DFT results

BaSn2Te3 (barium tin telluride) (space group Pmc21) was studied in HSE06, where its calculated lowest direct bandgap equals 0.939 eV.